Calculated properties

antipolar orthorhombic (Pbca) HfO2 with Al on 12.5% of the cation sites and compensating vacancies on 3.12% of the O sites, with the dopants clustered on neighbouring sites, stress-free, Hf28Al4O62 cell by r²SCAN+rVV10 (remark: not checked against measurements) -> relative energy with respect to the ferroelectric Pca2_1 phase -15.1 meV per formula unit
niobium- and nitrogen-doped tetragonal Hf₀.₅Zr₀.₅O₂ (space group P42/nmc) with Nb on 6.25% of the cation sites and N on 3.12% of the anion sites, stress-free, one quasi-random Hf15Zr15Nb2O62N2 cell by HSE06 on r²SCAN+rVV10 geometries (remark: the same calculation in r2SCAN+rVV10 missed its lab check) -> relative energy with respect to the ferroelectric Pca2_1 phase 43.5 meV per formula unit
monoclinic (P21/c) HfO₂ with La on 3.12% of cation sites and F on 1.56% of anion sites, stress-free, one quasi-random Hf31LaO63F cell by r2SCAN (remark: not checked against measurements) -> relative energy with respect to the ferroelectric Pca2_1 phase -52.8 meV per formula unit
P42/nmc ZrO₂ containing 12.5 cation% La, 6.25 cation% Ti and compensating vacancies on 3.12% of O sites, stress-free, one quasi-random Zr26La4Ti2O62 cell by r2SCAN (remark: the same calculation in r2SCAN+rVV10 missed its lab check; the polar phase is strongly distorted; the tetragonal cell is distorted, and is tetragonal only on average) -> relative energy with respect to the ferroelectric Pca2_1 phase -29.6 meV per formula unit